Computed values

Cu on Ga's site with added H near the interface of amorphous Al2O3 on amorphous InGaZnO4, 1.9 Å into the amorphous InGaZnO4 from interface 1; HISS (remark: one site in one model; a metastable level in HSE06; the same calculation in HSE06 missed its lab check); ε(+1/0) − E$_{VBM}$, a-InGaZnO$_4$ 1.20 eV
an O vacancy with added 2 H near the interface of amorphous SiO2 on amorphous InGaZnO4 (model 2), 5.7 Å into the amorphous SiO2 from interface 2; TASK (remark: one site in one model; a metastable level in HSE06; the same calculation in HSE06 missed its lab check); ε(+2/0) − E$_{VBM}$, a-InGaZnO$_4$ 0.50 eV